Computed values

Q: What does DFT-r2SCAN give for a neutral calcium interstitial (Ca_i) in Ca2CoPt3Si4 [P-4m2, tetragonal] (supercell size: 30 atoms) (remark: doubtful)?
A: The total magnetization of the cell is 1.354 Bohr magnetons.

Q: What does DFT-PBEsol give for a neutral oxygen-site vacancy (V_O) (site 1 of 6) in BaLaMnNbO6 [P1, triclinic] (supercell size: 30 atoms) (remark: not the ground state)?
A: The total magnetization of the cell is 13 Bohr magnetons and the highest spin moment of any atom is 4.023 Bohr magnetons.

Q: What does r²SCAN+rVV10 give for mercury incorporated on the aluminum sublattice (Hg_Al) (site 6 of 6) in alumina [Pm, monoclinic] (substituted fraction x = 1/12)?
A: The total magnetization of the cell is 1 Bohr magnetons and the highest spin moment of any atom is 0.252 Bohr magnetons.

Q: What does DFT-r2SCAN give for a neutral scandium-site vacancy (V_Sc) (site 3 of 4) in Y3Sc4InN8 [R3m, rhombohedral] (supercell size: 48 atoms) (remark: doubtful: the moment doesn't fit the electron count, so bands are partly filled on this k-mesh)?
A: The total magnetization of the cell is 2.125 Bohr magnetons and the highest spin moment of any atom is 0.373 Bohr magnetons.

Task: estimate the DFT-r2SCAN result for bromine incorporated on the oxygen sublattice (Br_O) (next to 2 Ba and 4 Sr) in ordered Ba0.25Sr0.75O [Pm-3m, cubic] (substituted fraction x = 1/16) (remark: doubtful: the moment doesn't fit the electron count, so bands are partly filled on this k-mesh).
Answer: total magnetization of the cell 0.689 Bohr magnetons and highest spin moment of any atom 0.016 Bohr magnetons

Q: What does DFT-r2SCAN give for chlorine incorporated on the sulfur sublattice (Cl_S) (site 1 of 8) in BeCdZn2S4 [Cm, monoclinic] (substituted fraction x = 1/16) (remark: doubtful: the moment doesn't fit the electron count, so bands are partly filled on this k-mesh)?
A: The total magnetization of the cell is 0.778 Bohr magnetons and the highest spin moment of any atom is 0.082 Bohr magnetons.

Q: What does r²SCAN+D3(BJ)-ATM give for a neutral indium-site vacancy (V_In) (site 1 of 2) in In2Ga2Al3Sb7 [P1, triclinic] (supercell size: 28 atoms) (remark: doubtful: the moment doesn't fit the electron count, so bands are partly filled on this k-mesh)?
A: The total magnetization of the cell is 0.509 Bohr magnetons and the highest spin moment of any atom is 0.192 Bohr magnetons.

Q: What does SOGGA give for cobalt incorporated on the tantalum sublattice (Co_Ta) in Ba2LaTaO6 [R-3, rhombohedral] (substituted fraction x = 1/4)?
A: The total magnetization of the cell is 2.001 Bohr magnetons and the highest spin moment of any atom is 1.356 Bohr magnetons.

Task: estimate the rVV10 result for a neutral oxygen-site vacancy (V_O) (site 2 of 2) in alpha-CuP2O4H4 (supercell size: 44 atoms).
Answer: total magnetization of the cell 4 Bohr magnetons and highest spin moment of any atom 0.660 Bohr magnetons

Task: estimate the DFT-r2SCAN result for silicon incorporated on the sulfur sublattice (Si_S) (site 2 of 2) in scandium(III) sulfide [Fddd, orthorhombic] (substituted fraction x = 1/24).
Answer: total magnetization of the cell 2 Bohr magnetons and highest spin moment of any atom 0.773 Bohr magnetons

Q: What does GAM give for ruthenium incorporated on the bismuth sublattice (Ru_Bi) in bismuth oxyselenide [I4/mmm, tetragonal] (6.25% Ru doping)?
A: The total magnetization of the cell is 4.995 Bohr magnetons and the highest spin moment of any atom is 3.440 Bohr magnetons.

Task: estimate the LDA+U result for a neutral K vacancy in K2CrOF5 [C2/c] (36-atom cell).
Answer: total magnetization of the cell 3 Bohr magnetons and highest spin moment of any atom 0.931 Bohr magnetons

Q: What does DFT-r2SCAN give for As substituting for O in rhombohedral BiFeO3 [R3c] (1 in 18)?
A: The total magnetization of the cell is 0.998 Bohr magnetons and the highest spin moment of any atom is 3.945 Bohr magnetons.

Task: estimate the r²SCAN+rVV10 result for a neutral tellurium-on-bismuth antisite defect (Te_Bi) (site 3 of 4) in ordered Bi2S1.5Te1.5 [Cm, monoclinic] (supercell size: 30 atoms) (remark: doubtful: the moment doesn't fit the electron count, so bands are partly filled on this k-mesh).
Answer: total magnetization of the cell 0.778 Bohr magnetons and highest spin moment of any atom 0.193 Bohr magnetons

Q: What does BEEF-vdW give for the neutral copper interstitial (Cu_i) in Ba3NiSb2O9 [P-3m1, trigonal] (supercell size: 30 atoms) (remark: doubtful: the moment doesn't fit the electron count, so bands are partly filled on this k-mesh)?
A: The total magnetization of the cell is 3.126 Bohr magnetons and the highest spin moment of any atom is 1.575 Bohr magnetons.

Q: What does PBEsol+D3(BJ) give for a neutral iodine-on-tellurium antisite defect (I_Te) in K2TeBr4I2 [C2/m, monoclinic] (supercell size: 36 atoms)?
A: The total magnetization of the cell is 1 Bohr magnetons and the highest spin moment of any atom is 0.336 Bohr magnetons.

Q: What does DFT-PBEsol give for a neutral manganese-on-nickel antisite defect (Mn_Ni) in Ca3MnNiO6 [R-3c, rhombohedral] (supercell size: 44 atoms) (remark: not the ground state; doubtful: the moment doesn't fit the electron count, so bands are partly filled on this k-mesh)?
A: The total magnetization of the cell is 22.67 Bohr magnetons and the highest spin moment of any atom is 4.022 Bohr magnetons.

Q: What does DFT (LDA) give for a neutral bismuth-site vacancy (V_Bi) in SrBi2Al2O7 [R32, rhombohedral] (supercell size: 48 atoms)?
A: The total magnetization of the cell is 2.999 Bohr magnetons and the highest spin moment of any atom is 0.606 Bohr magnetons.

Q: What does r²SCAN+D3(BJ)-ATM give for a neutral magnesium-site vacancy (V_Mg) (site 2 of 3) in Mg3CdZn2S6 [Cm, monoclinic] (supercell size: 36 atoms)?
A: The total magnetization of the cell is 2 Bohr magnetons and the highest spin moment of any atom is 0.289 Bohr magnetons.

Task: estimate the DFT-PBEsol result for a neutral aluminum-site vacancy (V_Al) in NaAlP2S6 [Fdd2, orthorhombic] (supercell size: 40 atoms).
Answer: total magnetization of the cell 1 Bohr magnetons and highest spin moment of any atom 0.151 Bohr magnetons

Task: estimate the DFT-PBEsol result for a neutral fluorine-site vacancy (V_F) (next to 1 Ni and 1 Y) in Y2NiF8 [C2/m, monoclinic] (supercell size: 33 atoms).
Answer: total magnetization of the cell 5 Bohr magnetons and highest spin moment of any atom 1.562 Bohr magnetons

Q: What does r²SCAN+rVV10 give for Na substituting for Sc (site 1 of 2) in Y3ScO6 [R-3] (1 in 4)?
A: The total magnetization of the cell is 2 Bohr magnetons and the highest spin moment of any atom is 0.201 Bohr magnetons.

Q: What does DFT-PBEsol give for mercury incorporated on the silver sublattice (Hg_Ag) in YAgS2 [P2/m, monoclinic] (substituted fraction x = 1/8) (remark: doubtful)?
A: The total magnetization of the cell is 0.171 Bohr magnetons and the highest spin moment of any atom is 0.033 Bohr magnetons.

Task: estimate the r²SCAN+rVV10 result for strontium incorporated on the barium sublattice (Sr_Ba) in BaMnCO3F2 [P63/m, hexagonal] (substituted fraction x = 1/6).
Answer: total magnetization of the cell 30 Bohr magnetons and highest spin moment of any atom 4.297 Bohr magnetons